Relaxed structures from a DFT study of Hf on Y's site next to N on O's site in Y2O3 (Ia-3); on the Y site with 6 O at a mean 2.28 Å

They can include metastable forms, forms that only their symmetry keeps from distorting, and reference structures, such as a clean host or a free molecule. Many lattices were held, and may come from another functional. Learned potentials proposed many of the starting structures, and made any amorphous part.

A supercell with the defect (1 Hf, 1 N, 95 O and 63 Y atoms, charge -1, net moment 1 μB), relaxed in HSE06:
160
Lattice="0 -10.6089 -10.6089 -10.6089 10.6089 0 10.6089 0 -10.6089" pbc="T T T"
O 6.79 -6.692 -20.167
O 9.568 -9.112 -19.841
O 1.379 -1.028 -19.744
Y 7.615 -5.304 -18.567
Y -2.302 0.001 -18.564
Y 5.301 -2.653 -18.223
Y -0.002 2.648 -18.21
O 9.217 -6.37 -17.394
O 3.92 -4.262 -17.402
O 1.379 1.032 -17.406
O 6.339 -6.802 -17.287
O 1.043 -3.803 -17.298
O -1.036 -1.489 -17.302
O 6.784 -3.932 -16.954
O 3.809 -1.384 -16.955
O -1.496 1.375 -16.953
Y 7.94 -7.617 -15.907
Y 5.301 -5.312 -15.914
Y 2.654 -3.003 -15.915
Y -2.647 -2.302 -15.914
Y -5.311 -0.018 -15.886
Y 0.002 -0.003 -15.914
Y 5.304 -0.004 -15.913
Y 2.656 2.295 -15.915
Y -0.005 5.284 -15.904
O 3.809 -6.691 -14.858
O -1.491 -3.926 -14.868
O 9.113 -3.935 -14.858
O 1.492 -1.382 -14.879
O -3.845 1.384 -14.854
O 4.263 -3.814 -14.532
O -4.229 -1.493 -14.536
O 6.351 -1.484 -14.525
O 1.043 1.489 -14.537
O -1.065 3.797 -14.524
O 3.822 -9.593 -14.367
O 6.672 -6.354 -14.411
O 1.382 -4.262 -14.424
O -1.375 -1.041 -14.425
O 3.927 1.042 -14.422
Y 5.282 -7.97 -13.596
Y 0 -2.653 -13.614
Y -2.308 -5.304 -13.254
Y 3 -5.303 -13.259
Y -3.006 -0.003 -13.252
Y 2.302 0.002 -13.264
Y 7.628 -0.003 -13.27
Y -2.309 5.3 -13.259
Y 0.013 -7.974 -12.948
Y -5.34 -2.622 -12.934
Y 5.308 -2.646 -12.91
Y 0 2.656 -12.912
N -6.767 -0.961 -12.195
O 1.384 -6.373 -12.104
O -3.915 -4.267 -12.087
O 6.69 -4.254 -12.096
O 3.926 -1.04 -12.1
O -1.387 1.058 -12.114
O 1.38 4.269 -12.108
O 4.264 -6.787 -11.985
O -1.035 -3.817 -11.99
O 1.044 -1.488 -12.02
O -4.254 1.508 -11.992
O 6.356 1.486 -11.992
O 4.262 3.813 -11.994
O -1.032 6.81 -11.986
O 1.575 -9.289 -11.757
O -1.484 -6.689 -11.659
O 3.82 -3.923 -11.662
O 6.8 -1.376 -11.653
O 1.49 1.388 -11.67
O -3.804 -1.375 -11.647
O -1.489 3.934 -11.648
Y -7.939 -2.267 -10.651
Y -5.344 -0.002 -10.656
Y 0.001 -10.597 -10.608
Y 2.668 -7.615 -10.618
Y -5.302 -5.298 -10.615
Y -0.004 -5.296 -10.595
Y 5.304 -5.297 -10.604
Y -2.641 -2.997 -10.596
Y 2.649 -2.295 -10.617
Y -0.01 0.001 -10.627
Y 5.29 0.005 -10.593
Y -2.658 2.306 -10.607
Y 7.953 2.311 -10.611
Y 2.658 2.994 -10.607
Y 0.01 5.308 -10.611
Y -2.65 7.613 -10.609
O 1.505 -3.919 -9.561
O -1.475 -1.373 -9.56
O 3.807 1.374 -9.554
O -3.816 3.933 -9.567
O 1.483 6.693 -9.572
O -1.478 9.239 -9.579
O -6.81 1.391 -9.549
O 1.048 -6.816 -9.238
O -4.257 -3.816 -9.223
O -6.352 -1.491 -9.23
O 4.258 -1.503 -9.219
O 1.392 -1.001 -9.223
O -1.047 1.496 -9.239
O 1.046 3.824 -9.235
O -4.25 6.797 -9.232
O -1.371 -4.267 -9.111
O 6.686 1.042 -9.117
O -3.927 1.062 -9.117
O -6.685 4.255 -9.134
O 3.922 4.256 -9.115
O -1.38 6.355 -9.119
Y -5.302 2.647 -8.307
Y 5.282 2.632 -8.292
Y 0.012 7.962 -8.318
Y 0.078 -2.588 -8.245
Y 2.296 -5.317 -7.955
Y -7.604 -0.004 -7.961
Y -2.317 0 -7.96
Y -3.001 5.304 -7.956
Y 2.302 5.311 -7.965
Y 2.944 -0.08 -7.886
Y -0.005 2.659 -7.616
Y -5.294 7.959 -7.601
O -3.95 -1.043 -6.795
O 1.389 1.129 -6.808
O -1.384 4.267 -6.792
O -6.699 6.354 -6.807
O -3.903 9.575 -6.785
O 1.003 -3.926 -6.69
O -1.128 -1.509 -6.692
O -6.347 1.485 -6.682
O -4.256 3.811 -6.687
O 4.254 1.474 -6.647
O -1.466 1.366 -6.358
O -3.812 6.685 -6.35
O 3.918 -1.4 -6.31
O -9.123 3.891 -6.345
O 1.489 3.951 -6.342
Y 0.094 -0.081 -5.378
Y -8.011 7.665 -5.372
Y -2.659 -2.312 -5.303
Y 2.632 2.304 -5.293
Y -2.642 2.985 -5.311
Y -5.317 5.317 -5.301
Y -0.002 5.31 -5.311
O -3.81 1.374 -4.261
O -6.794 3.919 -4.265
O 1.614 -1.321 -4.074
O 1.071 1.43 -3.906
O -1.031 3.806 -3.932
O -6.352 6.789 -3.942
O -1.354 -1.064 -3.832
O -3.918 4.254 -3.819
O -9.24 6.374 -3.826
Y 0.002 -2.645 -2.987
Y -5.301 2.653 -3.002
Y -7.607 5.324 -2.67
Hf 2.344 -0.042 -2.595
O -1.366 1.052 -1.49
O -9.582 9.209 -1.415
O -6.799 6.676 -1.043
